DFT results

Calculations on Ti<sub>3</sub>Si [No. 221] with r²SCAN yield a Drude plasma energy ħω_p averaged over directions of 3.469 eV and a mean ρ<sub>0</sub> × λ over crystal directions of 13.48 10⁻¹⁶ Ω m².

With HSE12s, we obtain for MnFeSn2 [Fm-3m] a net magnetic moment μ of 1.88 Bohr magnetons per atom.

Calculations on half-Heusler TiPtGe (+3% biaxial strain in the (110) plane) with HSE06 yield a calculated lowest direct band-gap energy E<sub>dir</sub> of 2.236 eV.

Calculations on ordered BeZnTe<sub>0.5</sub>Se<sub>1.5</sub> [No. 6] (+1% biaxial strain in the (100) plane) with optB88-vdW yield a strain energy E<sub>s</sub> of 1.755 meV atom⁻¹ and an avg. in-plane stress (+ = tension) of 1.313 GPa.